Computed values

amorphous SiOCN containing 11 atomic percent hydrogen (modeled as Si40O40N18C10H14), reaction Si-O + NH3 → Si-NH2 + H-O of one molecule with one Si-O bond, at one 1.62 Å bond picked as typical, with the attacked Si bonded to 3 O and 1 N, and the leaving O to 2 Si at an angle of 120° to the bond / transition-state theory on r²SCAN+rVV10 (remark: not checked against measurements; the glass is a bond-switching model; the attacked bond doesn't fully break; no tunnelling or back reaction) / common logarithm of the preexponential factor A in s⁻¹ (T = 900 °C, zero-point contribution included): 10.9
normal-density SiO2 continuous random network generated by bond switching, reaction Si-O + H2O → Si-OH + H-O of one molecule with one Si-O bond, at one 1.61 Å bond picked as typical, with the attacked Si bonded to 4 O, and the leaving O to 2 Si at an angle of 166° to the bond / transition-state theory on r²SCAN+rVV10 (remark: not checked against measurements; the glass is a bond-switching model; the highest of 2 saddles; rough, as the saddle's unstable mode wasn't resolved; the attacked bond doesn't fully break; a higher saddle may lie on the way; no tunnelling or back reaction) / common logarithm of the preexponential factor A in s⁻¹ (T = 25 °C, zero-point contribution included): 10.9 / common logarithm of the rate constant in s⁻¹ at T = 400 °C, given a molecule neighboring the bond: -3.6 / common logarithm of the rate per bond in s⁻¹ at sorption equilibrium with 1 bar of gas at 400 °C: -7.0 / common logarithm of the preexponential factor A in s⁻¹ (T = 400 °C, zero-point contribution included): 10.7 / common logarithm of the rate constant in s⁻¹ at T = 900 °C, given a molecule neighboring the bond: 2.4 / common logarithm of the rate per bond in s⁻¹ at sorption equilibrium with 1 bar of gas at 900 °C: -1.9
organosilicate glass (SiCOH) with CH2 as a quarter of its bridges (modelled as Si32C16O48H32), reaction Si-O + NH3 → Si-NH2 + H-O of one molecule with one Si-O bond, at one 1.62 Å bond picked for a low product, with the attacked Si bonded to 4 O, and the leaving O to 2 Si at an angle of 131° to the bond / transition-state theory on r²SCAN+rVV10 (remark: not checked against measurements; the glass is a bond-switching model; no tunnelling or back reaction) / common logarithm of the preexponential factor A in s⁻¹ (T = 900 °C, zero-point contribution included): 10.1
a-GeO2, reaction Ge-O + H2O → Ge-OH + H-O of one molecule with one Ge-O bond, at one 1.75 Å bond picked as typical, with the attacked Ge bonded to 4 O, and the leaving O to 2 Ge at an angle of 122° to the bond / transition-state theory on r²SCAN+rVV10 (remark: not checked against measurements; a learned potential made the glass; other bonds change too; includes the molecule's move from another atom, where it may react more easily; the attacked bond doesn't fully break; no tunnelling or back reaction) / common logarithm of the preexponential factor A in s⁻¹ (T = 25 °C, zero-point contribution included): 15.1 / common logarithm of the rate constant in s⁻¹ at T = 400 °C, given a molecule neighboring the bond: 3.8 / common logarithm of the preexponential factor A in s⁻¹ (T = 400 °C, zero-point contribution included): 14.0 / common logarithm of the rate constant in s⁻¹ at T = 900 °C, given a molecule neighboring the bond: 7.8 / common logarithm of the preexponential factor A in s⁻¹ (T = 900 °C, zero-point contribution included): 13.6
SiO2 (amorphous, Si:OH = 6:1, model formula Si36O75H6), reaction Si-O + HCl → Si-Cl + H-O of one molecule with one Si-O bond, at one 1.64 Å bond picked for a low transition state, with the attacked Si bonded to 4 O, and the leaving O to 2 Si at an angle of 125° to the bond / transition-state theory on r²SCAN+rVV10 (remark: not checked against measurements; the glass is a bond-switching model; the highest of 2 saddles; rough, as the saddle's unstable mode wasn't resolved; a higher saddle may lie on the way; no tunnelling or back reaction) / common logarithm of the preexponential factor A in s⁻¹ (T = 25 °C, zero-point contribution included): 10.8 / common logarithm of the rate constant in s⁻¹ at T = 400 °C, given a molecule neighboring the bond: 3.1 / common logarithm of the rate per bond in s⁻¹ at sorption equilibrium with 1 bar of gas at 400 °C: -0.3 / common logarithm of the preexponential factor A in s⁻¹ (T = 400 °C, zero-point contribution included): 11.0 / common logarithm of the rate constant in s⁻¹ at T = 900 °C, given a molecule neighboring the bond: 6.5 / common logarithm of the rate per bond in s⁻¹ at sorption equilibrium with 1 bar of gas at 900 °C: 2.1
amorphous hydrogenated silicon carbonitride (a-SiCN:H) containing 39 at.% hydrogen (Si36N22C28H54 model), reaction Si-H + HF → Si-F + H2 of one molecule with one Si-H bond, at one 1.49 Å bond picked as typical, with the attacked Si bonded to 1 H and 3 C, and the leaving H to 1 Si / transition-state theory on r²SCAN+rVV10 (remark: not checked against measurements; the glass is a bond-switching model; no tunnelling or back reaction) / common logarithm of the preexponential factor A in s⁻¹ (T = 900 °C, zero-point contribution included): 12.7
methylated silica glass (SiCOH) with equal numbers of methyl groups and Si atoms (simulation cell Si22C22O33H66), reaction Si-CH3 + HF → Si-F + CH4 of one molecule with one Si-CH3 bond, at one 1.85 Å bond picked for a low product, with the attacked Si bonded to 3 O and 1 C, and the leaving C to 3 H and 1 Si at angles of 110°, 110° and 113° to the bond / transition-state theory on r²SCAN+rVV10 (remark: not checked against measurements; the glass is a bond-switching model; no tunnelling or back reaction) / common logarithm of the preexponential factor A in s⁻¹ (T = 900 °C, zero-point contribution included): 12.6
silicon-rich hydrogenated amorphous silicon nitride (SiN:H) with 13% H (modelled as Si52N56H16), reaction Si-N + H2 → Si-H + H-N of one molecule with one Si-N bond, at one 1.71 Å bond picked as typical, with the attacked Si bonded to 4 N, and the leaving N to 3 Si at angles of 105° and 117° to the bond / transition-state theory on r²SCAN+rVV10 (remark: not checked against measurements; the glass is a bond-switching model; other bonds change too; the attacked bond doesn't fully break; no tunnelling or back reaction) / common logarithm of the preexponential factor A in s⁻¹ (T = 900 °C, zero-point contribution included): 10.9
hydrogenated amorphous silicon, with 10% H (modelled as H12Si108), reaction Si-H + H2 → Si-H + H2 of one molecule with one Si-H bond, at one 1.5 Å bond picked for a low transition state, with the attacked Si bonded to 1 H and 3 Si, and the leaving H to 1 Si / transition-state theory on r²SCAN+rVV10 (remark: not checked against measurements; a learned potential made the glass; other bonds change too; the highest of 2 saddles; a higher saddle may lie on the way; no tunnelling or back reaction) / common logarithm of the preexponential factor A in s⁻¹ (T = 25 °C, zero-point contribution included): 13.8 / common logarithm of the rate constant in s⁻¹ at T = 400 °C, given a molecule neighboring the bond: 7.9 / common logarithm of the preexponential factor A in s⁻¹ (T = 400 °C, zero-point contribution included): 13.2 / common logarithm of the rate constant in s⁻¹ at T = 900 °C, given a molecule neighboring the bond: 10.0 / common logarithm of the preexponential factor A in s⁻¹ (T = 900 °C, zero-point contribution included): 13.0
porous carbon-doped oxide (SiCOH) with a methyl-to-silicon ratio of 2:3 (Si27C18O45H54 supercell), reaction Si-O + H2 → Si-H + H-O of one molecule with one Si-O bond, at one 1.64 Å bond picked for a low transition state and for a low product, with the attacked Si bonded to 3 O and 1 C, and the leaving O to 2 Si at an angle of 128° to the bond / transition-state theory on r²SCAN+rVV10 (remark: not checked against measurements; the glass is a bond-switching model; no tunnelling or back reaction) / common logarithm of the preexponential factor A in s⁻¹ (T = 900 °C, zero-point contribution included): 11.6
a-HfAl2O5, reaction Hf-O + H2O → Hf-OH + H-O of one molecule with one Hf-O bond, at one 2 Å bond picked as typical, with the attacked Hf bonded to 7 O, and the leaving O to 1 Al and 2 Hf at angles of 103° and 121° to the bond / transition-state theory on r²SCAN+rVV10 (remark: not checked against measurements; a learned potential made the glass; other bonds change too; the attacked bond doesn't fully break; no tunnelling or back reaction) / common logarithm of the preexponential factor A in s⁻¹ (T = 25 °C, zero-point contribution included): 13.1 / common logarithm of the preexponential factor A in s⁻¹ (T = 400 °C, zero-point contribution included): 13.2 / common logarithm of the preexponential factor A in s⁻¹ (T = 900 °C, zero-point contribution included): 13.4
amorphous Zr2Al2O7, reaction Al-O + NH3 → Al-NH2 + H-O of one molecule with one Al-O bond, at one 1.96 Å bond picked as typical, with the attacked Al bonded to 5 O, and the leaving O to 1 Al and 2 Zr at angles of 102° and 139° to the bond / transition-state theory on r²SCAN+rVV10 (remark: not checked against measurements; a learned potential made the glass; other bonds change too; the attacked bond doesn't fully break; no tunnelling or back reaction) / common logarithm of the preexponential factor A in s⁻¹ (T = 25 °C, zero-point contribution included): 13.1 / common logarithm of the preexponential factor A in s⁻¹ (T = 400 °C, zero-point contribution included): 13.1 / common logarithm of the preexponential factor A in s⁻¹ (T = 900 °C, zero-point contribution included): 13.2
amorphous Si2N2O, reaction Si-O + NH3 → Si-NH2 + H-O of one molecule with one Si-O bond, at one 1.61 Å bond picked as typical, with the attacked Si bonded to 1 O and 3 N, and the leaving O to 2 Si at an angle of 163° to the bond / transition-state theory on r²SCAN+rVV10 (remark: not checked against measurements; a learned potential made the glass; other bonds change too; the highest of 2 saddles; includes the molecule's move from another atom, where it may react more easily; a higher saddle may lie on the way; no tunnelling or back reaction) / common logarithm of the preexponential factor A in s⁻¹ (T = 25 °C, zero-point contribution included): 15.2 / common logarithm of the rate constant in s⁻¹ at T = 400 °C, given a molecule neighboring the bond: -13.1 / common logarithm of the preexponential factor A in s⁻¹ (T = 400 °C, zero-point contribution included): 14.1 / common logarithm of the rate constant in s⁻¹ at T = 900 °C, given a molecule neighboring the bond: -1.8 / common logarithm of the preexponential factor A in s⁻¹ (T = 900 °C, zero-point contribution included): 13.9
hydrogenated amorphous SiC with 42 atomic percent hydrogen (simulated as Si40C44H60), reaction Si-H + H2O → Si-OH + H2 of one molecule with one Si-H bond, at one 1.48 Å bond picked as typical, with the attacked Si bonded to H at 1.48, C at 1.87, C at 1.89 and C at 1.90 Å, and the leaving H to 1 Si / transition-state theory on r²SCAN+rVV10 (remark: not checked against measurements; the glass is a bond-switching model; other bonds change too; no tunnelling or back reaction) / common logarithm of the preexponential factor A in s⁻¹ (T = 900 °C, zero-point contribution included): 11.5
amorphous silicon oxycarbide with 9% C and no H (modelled as Si42C10O64), reaction Si-O + NH3 → Si-NH2 + H-O of one molecule with one Si-O bond, at one 1.67 Å bond picked for a low transition state, with the attacked Si bonded to 4 O, and the leaving O to 2 Si at an angle of 158° to the bond / transition-state theory on r²SCAN+rVV10 (remark: not checked against measurements; the glass is a bond-switching model; other bonds change too; includes the molecule's move from another atom, where it may react more easily; no tunnelling or back reaction) / common logarithm of the preexponential factor A in s⁻¹ (T = 25 °C, zero-point contribution included): 13.1 / common logarithm of the rate constant in s⁻¹ at T = 400 °C, given a molecule neighboring the bond: 7.2 / common logarithm of the preexponential factor A in s⁻¹ (T = 400 °C, zero-point contribution included): 12.8 / common logarithm of the rate constant in s⁻¹ at T = 900 °C, given a molecule neighboring the bond: 9.5 / common logarithm of the preexponential factor A in s⁻¹ (T = 900 °C, zero-point contribution included): 12.6
fluorosilicate glass (SiOF) with 7% F (modelled as Si36F8O68), reaction Si-F + HBr → Si-Br + HF of one molecule with one Si-F bond, at one 1.58 Å bond picked as typical, with the attacked Si bonded to F at 1.58, O at 1.60, O at 1.62 and O at 1.62 Å, and the leaving F to 1 Si / transition-state theory on r²SCAN+rVV10 (remark: not checked against measurements; the glass is a bond-switching model; no tunnelling or back reaction) / common logarithm of the preexponential factor A in s⁻¹ (T = 900 °C, zero-point contribution included): 11.4
PSG with a 1:8 P:Si atomic ratio (modeled as Si32P4O74), reaction Si-O + HF → Si-F + H-O of one molecule with one Si-O bond, at one 1.6 Å bond picked as typical, with the attacked Si bonded to 4 O, and the leaving O to 2 Si at an angle of 156° to the bond / transition-state theory on r²SCAN+rVV10 (remark: not checked against measurements; the glass is a bond-switching model; no tunnelling or back reaction) / common logarithm of the preexponential factor A in s⁻¹ (T = 900 °C, zero-point contribution included): 11.6
amorphous Si4O5N2, reaction Si-N + HF → Si-F + H-N of one molecule with one Si-N bond, at one 1.62 Å bond picked for a low transition state, with the attacked Si bonded to 4 N, and the leaving N to 2 Si at an angle of 142° to the bond / transition-state theory on r²SCAN+rVV10 (remark: not checked against measurements; a learned potential made the glass; the attacked bond doesn't fully break; no tunnelling or back reaction) / common logarithm of the preexponential factor A in s⁻¹ (T = 900 °C, zero-point contribution included): 12.7
Si44N62H26 model of a-SiN:H with 20% hydrogen content, reaction Si-N + H2 → Si-H + H-N of one molecule with one Si-N bond, at one 1.8 Å bond picked as typical, with the attacked Si bonded to 4 N, and the leaving N to 3 Si at angles of 113° and 140° to the bond / transition-state theory on r²SCAN+rVV10 (remark: not checked against measurements; the glass is a bond-switching model; no tunnelling or back reaction) / common logarithm of the preexponential factor A in s⁻¹ (T = 25 °C, zero-point contribution included): 11.8 / common logarithm of the rate constant in s⁻¹ at T = 400 °C, given a molecule neighboring the bond: -6.3 / common logarithm of the rate per bond in s⁻¹ at sorption equilibrium with 1 bar of gas at 400 °C: -12.7 / common logarithm of the preexponential factor A in s⁻¹ (T = 400 °C, zero-point contribution included): 11.8 / common logarithm of the rate constant in s⁻¹ at T = 900 °C, given a molecule neighboring the bond: 1.2 / common logarithm of the rate per bond in s⁻¹ at sorption equilibrium with 1 bar of gas at 900 °C: -4.6
x = 1.75 composition of a-SiOₓ modeled by Si40O70, reaction Si-Si + HF → Si-F + H-Si of one molecule with one Si-Si bond, at one 2.38 Å bond picked as typical, with the attacked Si bonded to 3 O and 1 Si, and the leaving Si to 3 O and 1 Si at angles of 109°, 110° and 117° to the bond / transition-state theory on r²SCAN+rVV10 (remark: not checked against measurements; the glass is a bond-switching model; other bonds change too; no tunnelling or back reaction) / common logarithm of the preexponential factor A in s⁻¹ (T = 900 °C, zero-point contribution included): 12.2
BPSG oxide with atomic ratios B/Si = 3/14 and P/Si = 2/14 (simulation cell Si28B6P4O75), reaction P-O + NH3 → P-NH2 + H-O of one molecule with one P-O bond, at one 1.56 Å bond picked as typical, with the attacked P bonded to 4 O, and the leaving O to 1 P and 1 Si at an angle of 151° to the bond / transition-state theory on r²SCAN+rVV10 (remark: not checked against measurements; the glass is a bond-switching model; the highest of 2 saddles; the H passes by way of another atom; a higher saddle may lie on the way; no tunnelling or back reaction) / common logarithm of the preexponential factor A in s⁻¹ (T = 900 °C, zero-point contribution included): 10.7
a-ZrSiO4, reaction Zr-O + H2O → Zr-OH + H-O of one molecule with one Zr-O bond, at one 2.09 Å bond picked for a low transition state, with the attacked Zr bonded to 5 O, and the leaving O to 3 Zr at angles of 98° and 149° to the bond / transition-state theory on r²SCAN+rVV10 (remark: not checked against measurements; a learned potential made the glass; other bonds change too; the attacked bond doesn't fully break; no tunnelling or back reaction) / common logarithm of the preexponential factor A in s⁻¹ (T = 25 °C, zero-point contribution included): 14.8 / common logarithm of the preexponential factor A in s⁻¹ (T = 400 °C, zero-point contribution included): 13.9 / common logarithm of the preexponential factor A in s⁻¹ (T = 900 °C, zero-point contribution included): 13.6
a-HfO2, reaction Hf-O + H2O → Hf-OH + H-O of one molecule with one Hf-O bond, at one 2.2 Å bond picked as typical, with the attacked Hf bonded to 6 O, and the leaving O to 4 Hf at angles of 99°, 102° and 105° to the bond / transition-state theory on r²SCAN+rVV10 (remark: not checked against measurements; a learned potential made the glass; other bonds change too; includes the molecule's move from another atom, where it may react more easily; rough, as the saddle's unstable mode wasn't resolved; the attacked bond doesn't fully break; a higher saddle may lie on the way; no tunnelling or back reaction) / common logarithm of the preexponential factor A in s⁻¹ (T = 25 °C, zero-point contribution included): 13.8 / common logarithm of the preexponential factor A in s⁻¹ (T = 400 °C, zero-point contribution included): 13.4 / common logarithm of the preexponential factor A in s⁻¹ (T = 900 °C, zero-point contribution included): 13.3
amorphous Al2O3, reaction Al-O + CH3OH → Al-OCH3 + H-O of one molecule with one Al-O bond, at one 1.73 Å bond picked for a low transition state, with the attacked Al bonded to 4 O, and the leaving O to 3 Al at angles of 127° and 134° to the bond / transition-state theory on r²SCAN+rVV10 (remark: not checked against measurements; a learned potential made the glass; other bonds change too; includes the molecule's move from another atom, where it may react more easily; the attacked bond doesn't fully break; no tunnelling or back reaction) / common logarithm of the preexponential factor A in s⁻¹ (T = 25 °C, zero-point contribution included): 14.5 / common logarithm of the preexponential factor A in s⁻¹ (T = 400 °C, zero-point contribution included): 13.9 / common logarithm of the preexponential factor A in s⁻¹ (T = 900 °C, zero-point contribution included): 13.7